Computed values

[PBEsol] Sr2CuTeO6 (I4/m), +2.4% biaxial strain in the (001) plane, other dimensions held: magnetization M = 0.10 μB per atom
[WC] Mn2CoNi (P4/mmm): magnetization M = 2.18 μB per atom
[r2SCAN] K3CoTi7O17 (Cm): magnetization M = 0.00 μB per atom
[rVV10] WVSTe3 (P3m1): magnetization M = 0.15 μB per atom